With PBE+D3(BJ), we obtain for Cl on the S site (site 3 of 3) in ordered SnS<sub>0.75</sub>Se<sub>1.25</sub> (P1) (1 out of 6) an a-axis lattice constant of 3.809 Å and a mean distance between the dopant and its 3 nearest neighbours of 2.788 Å.
Calculations on Sb on the Cu site in GeCu<sub>2</sub>O<sub>4</sub> (Fddd) (1 out of 8) with DFT-PBEsol yield an a-axis lattice constant of 8.064 Å, a lattice parameter b of 8.086 Å, a length of lattice vector c of 9.630 Å, a mean distance between the dopant and its 4 nearest neighbours of 2.199 Å and a relative change in volume per atom of 3.132 %.
With DFT-PBE, we obtain for N on the C site (next to 1 V) in InVC<sub>2</sub> (P3m1) (25% N doping) an a-axis lattice constant of 3.499 Å, a length of lattice vector c of 10.40 Å, an average nearest-neighbor distance at the doped site of 1.885 Å and a relative change in volume per atom of -1.821 %.
Calculations on AgAl (P-6m2) with DFT-PBE yield an a-axis lattice constant of 2.980 Å, a length of lattice vector c of 4.404 Å, a density of 6.613 g/cm3, a nearest-neighbor distance averaged over all atoms of 2.794 Å and a shortest nearest-neighbor distance of 2.794 Å.